{"formula": "CaTaFe4", "sg": "F-43m", "case": "Hf substituting for Ta, 1 in 4", "xc": "PBE", "remark": "doubtful: it includes the strain energy of another functional's geometry", "substitution energy [eV]": -0.62}
{"formula": "Zr3O", "sg": "P6322", "case": "W on the Zr site, substitution level 1/18", "xc": "PBEsol", "substitution energy [eV]": 1.89}
{"formula": "half-Heusler LiInSn", "sg": "F-43m", "case": "Ge substituting for In, 1 in 8", "xc": "PW91", "remark": "doubtful: it includes the strain energy of another functional's geometry", "substitution energy [eV]": 0.68}
{"formula": "TaS2", "case": "P on the S site in a sheet, substitution level 1/24", "xc": "PET-OMAD-S (machine-learned potential)", "substitution energy [eV]": 1.60}
{"formula": "rammelsbergite (NiAs2)", "sg": "Pnnm", "case": "Cu substituting for Ni, 1 in 8", "xc": "LAK", "remark": "doubtful: it includes the strain energy of another functional's geometry", "substitution energy [eV]": 1.12}
{"formula": "Y4SeSTe4", "sg": "Imm2", "case": "Bi on the Te site (site 1 of 2), substitution level 1/12", "xc": "r²SCAN", "substitution energy [eV]": 2.34}
{"formula": "BeGeAs2", "sg": "R3m", "case": "Bi on the Ge site, substitution level 1/7", "xc": "PBEsol", "remark": "doubtful: it includes the strain energy of another functional's geometry", "substitution energy [eV]": 1.21}
{"formula": "SnSi5C6", "sg": "P3m1", "case": "Al on the Si site (site 1 of 5), substitution level 1/15", "xc": "PBE", "substitution energy [eV]": 1.13}
{"formula": "Zn2TeSe", "sg": "P-4m2", "case": "Cl on the Se site, substitution level 1/8", "xc": "LDA", "remark": "doubtful: it includes the strain energy of another functional's geometry", "substitution energy [eV]": 0.94}
{"formula": "In2Ga2AlSb5", "sg": "C2", "case": "Si substituting for Ga (site 2 of 2), 1 in 6", "xc": "PBEsol", "substitution energy [eV]": 1.26}
{"formula": "TiSi4C5", "sg": "R3m", "case": "Al substituting for Si (site 2 of 4), 1 in 16", "xc": "r²SCAN", "remark": "doubtful", "substitution energy [eV]": 1.64}
{"formula": "PtAs2", "sg": "Pa-3", "case": "Pd on the Pt site, substitution level 1/8", "xc": "PBE", "substitution energy [eV]": 0.60}
{"formula": "AgAl6", "sg": "C2/m", "case": "Cu on the Ag site, substitution level 1/4", "xc": "PBEsol", "remark": "doubtful", "substitution energy [eV]": -0.10}
{"formula": "Al2AsSb", "sg": "R3m", "case": "Se on the Sb site, substitution level 1/7", "xc": "PBEsol", "substitution energy [eV]": -0.47}
{"formula": "rutile TiO2", "sg": "P42/mnm", "case": "Cl substituting for O, 1 in 16", "xc": "PBE", "substitution energy [eV]": 3.02}
{"formula": "PbSn2O3", "sg": "P21/m", "case": "Au on the Sn site (site 2 of 2), substitution level 1/8", "xc": "MACE-MPA-0 (machine-learned potential)", "remark": "doubtful: it includes the strain energy of another functional's geometry", "substitution energy [eV]": 2.59}
{"formula": "Cs2SnBrI5", "sg": "I4mm", "case": "Sb on the Sn site, substitution level 1/4", "xc": "MACE-MPA-0+D3(BJ) (machine-learned potential)", "substitution energy [eV]": 0.64}
{"formula": "Ba2HfZrO6", "sg": "P4/mmm", "case": "N substituting for O (next to 2 Hf), 1 in 18", "xc": "PBEsol", "substitution energy [eV]": 5.49}
{"formula": "La2Si3O9", "sg": "P63/m", "case": "B on the Si site, substitution level 1/6", "xc": "MACE-MPA-0 (machine-learned potential)", "substitution energy [eV]": 2.93}
{"formula": "WMoS3Se", "sg": "P3m1", "case": "Cr on the W site, substitution level 1/4", "xc": "PET-OMat-S (machine-learned potential)", "remark": "doubtful: it includes the strain energy of another functional's geometry", "substitution energy [eV]": 0.65}
{"formula": "Ge3C", "sg": "Cm", "case": "Sb on the Ge site (site 1 of 12), substitution level 1/36", "xc": "PBEsol", "remark": "doubtful: it relaxed to a cell whose proportions differ from the given one's by over 8%", "substitution energy [eV]": 0.69}
{"formula": "rutile CrO2", "case": "Al on the Cr site, substitution level 1/8", "xc": "PBEsol", "substitution energy [eV]": -1.87}
{"formula": "Ru3CoNi4", "sg": "P2/m", "case": "Cu on the Ni site (next to 4 Ni and 8 Ru), substitution level 1/16", "xc": "SevenNet-l3i5 (machine-learned potential)", "substitution energy [eV]": 0.52}
{"formula": "NbVN2", "sg": "Pmm2", "case": "Cr substituting for V, 1 in 8", "xc": "PBE", "remark": "doubtful", "substitution energy [eV]": 1.34}
{"formula": "In2AlSb3", "sg": "P3m1", "case": "Mg on the In site (site 4 of 4), substitution level 1/12", "xc": "PET-OMat-S (machine-learned potential)", "substitution energy [eV]": -0.01}
{"formula": "Ta2WMoC4", "sg": "C2", "case": "N on the C site (next to 2 Mo, 3 Ta and 1 W), substitution level 1/12", "xc": "r²SCAN", "substitution energy [eV]": -1.90}
{"formula": "Cd4SeTe3", "sg": "Pm", "case": "In on the Cd site (site 2 of 4), substitution level 1/16", "xc": "PBE", "remark": "doubtful: it includes the strain energy of another functional's geometry", "substitution energy [eV]": 0.69}
{"formula": "Sn2GeSeTe2", "sg": "P3m1", "case": "P on the Te site (next to 3 Ge and 3 Sn), substitution level 1/8", "xc": "SevenNet-l3i5 (machine-learned potential)", "substitution energy [eV]": 0.48}
{"formula": "K2NaCl3", "sg": "P-3m1", "case": "Ba on the K site, substitution level 1/8", "xc": "r²SCAN", "remark": "doubtful: it includes the strain energy of another functional's geometry", "substitution energy [eV]": 1.33}
{"formula": "delafossite AgInO2", "sg": "R-3m", "case": "Zn on the Ag site, substitution level 1/7", "xc": "PBEsol", "substitution energy [eV]": -0.71}
{"formula": "HfMoAs2", "sg": "Imm2", "case": "Sb substituting for As (next to 2 Hf and 4 Mo), 1 in 18", "xc": "MACE-MPA-0 (machine-learned potential)", "substitution energy [eV]": 0.85}
{"formula": "alpha-AlF3", "sg": "R-3c", "case": "Co on the Al site, substitution level 1/8", "xc": "LDA", "remark": "doubtful: it includes the strain energy of another functional's geometry", "substitution energy [eV]": 7.89}